DFT results

[r2SCAN] GaCoMn (P4/mmm): mass density = 8.02 g/cm³, E_hull (compound itself excluded from the hull) = 40 meV per atom, cohesive energy = 3.81 eV atom⁻¹, electronic DOS g(EF) = 0.42 per eV per atom
[r2SCAN] Fe5Co (Cmmm): magnetic moment = 2.50 μB per atom
[r2SCAN+rVV10, from the optical spectrum] TaW (Cmmm): plasma frequency ωp of the free electrons = 7.83 eV
[r2SCAN] TiCo₂Si (Fm-3m): mass density = 6.90 g/cm³, E_hull (compound itself excluded from the hull) = -98 meV per atom, cohesive energy = 5.39 eV atom⁻¹, electronic DOS g(EF) = 0.20 per eV per atom
[HSE06] Tl3VSe4 (I-43m): calculated min. direct gap = 2.31 eV
[r2SCAN+rVV10] PdNdI (P-3m1): mass density = 6.71 g/cm³, E_hull (compound itself excluded from the hull) = 25 meV per atom
[r2SCAN+rVV10] Y₃LiTe₄ (R-3m): incompressibility = 48 GPa
[r2SCAN] Nb2RuAl3 (P63/mmc): magnetic moment = 0.00 μB per atom
[r2SCAN+U] Mg2MnWO6 (R3) (remark: without LO-TO splitting): highest Γ-point phonon frequency = 792 1/cm
[r2SCAN] Ga₆Cu₃Ca₂ (R-3c): width of the photon-energy range with indefinite permittivity = 0.00 eV, chroma C* = 2, lightness in CIE L*a*b* colour space = 84, red–green coordinate a* = 0.00, b* color value (+ yellow, − blue) = -2, lowest principal plasma energy = 3.03 eV
[r2SCAN+rVV10] SnPtSr (Pnma): incompressibility = 82 GPa
[r2SCAN+rVV10] Sn₂CdMgP₄ (I-4): r2SCAN-BTE phonon thermal conductivity at 300 K, maximised over all directions = 14.65 W/mK